Calculated properties

AMSET without the carriers' screening of phonons (r2SCAN's bands fitted to HSE06's, with spin-orbit coupling) gives Na2Sr3P4 [P21/c] a hole mobility at 600 K (AMSET) of 3 cm²/Vs, a maximum p-type power factor at 600 K from AMSET of 2.6 μW/(cm K²), an AMSET thermopower at 600 K for 10¹⁹ cm⁻³ hole doping of 429 μV/K, a p-type zT_max at 600 K for an assumed κ_lat of 0.15, a hole drift mobility along the second-best axis at T = 600 K from AMSET of 5 cm²/Vs and a polar optical phonon scattering rate of holes in the pure crystal at 600 K of 364.4 per ps.
AMSET, without screening, in r2SCAN with spin-orbit coupling gives chalcopyrite CdSiP2 (temperature: 600, carriers: holes, doping: 19) a hole mobility at 600 K (AMSET) of 43 cm²/Vs, an AMSET thermopower at 600 K for 10¹⁹ cm⁻³ hole doping of 412 μV/K and a maximum p-type power factor at 600 K from AMSET of 33.3 μW/(cm K²).
AMSET without the carriers' screening of phonons (r2SCAN's bands fitted to HSE06's, with spin-orbit coupling) predicts that chalcopyrite AgGaSe2 has a hole mobility at 600 K (AMSET) of 16 cm²/Vs, a maximum p-type power factor at 600 K from AMSET of 9.2 μW/(cm K²), an AMSET thermopower at 600 K for 10¹⁹ cm⁻³ hole doping of 388 μV/K, a p-type zT_max at 600 K for an assumed κ_lat of 0.37, a hole drift mobility along the second-best axis at T = 600 K from AMSET of 14 cm²/Vs and a polar optical phonon scattering rate of holes in the pure crystal at 600 K of 135.7 per ps.
AMSET without the carriers' screening of phonons (r2SCAN's bands fitted to HSE06's, with spin-orbit coupling) predicts that antiperovskite Ca3BiN [Pm-3m] has a hole mobility at 600 K (AMSET) of 106 cm²/Vs, a maximum p-type power factor at 600 K from AMSET of 6.7 μW/(cm K²), an AMSET thermopower at 600 K for 10¹⁹ cm⁻³ hole doping of 208 μV/K, a p-type zT_max at 600 K for an assumed κ_lat of 0.32, a hole drift mobility along the second-best axis at T = 600 K from AMSET of 106 cm²/Vs and a polar optical phonon scattering rate of holes in the pure crystal at 600 K of 88.4 per ps.
AMSET without the carriers' screening of phonons (r2SCAN's bands fitted to HSE06's, with spin-orbit coupling) gives ordered Cd0.5Zn0.5Se0.5S0.5 [R3m, no. 160] a hole mobility at 600 K (AMSET) of 11 cm²/Vs, a maximum p-type power factor at 600 K from AMSET of 11.1 μW/(cm K²), an AMSET thermopower at 600 K for 10¹⁹ cm⁻³ hole doping of 410 μV/K, a p-type zT_max at 600 K for an assumed κ_lat of 0.39, a hole drift mobility along the second-best axis at T = 600 K from AMSET of 13 cm²/Vs and a polar optical phonon scattering rate of holes in the pure crystal at 600 K of 182.0 per ps.